The Au_Si defect in diamond cubic Si (in its lowest form at each charge) was studied in HSE06 (remark: the spin is unsure; it may have changed its form), where its change in defect formation energy at -1% strain under uniaxial stress along [110] for charge state 0, most favorable orientation equals -99 meV.